DFT results

Within vdW-DF3-opt2, SrHSI [P63mc] is found to have a theoretical band gap of 3.7 eV.

Al2TeSe4 [I4/m] was studied in DFT-PBEsol, where its theoretical band gap equals 1.4 eV.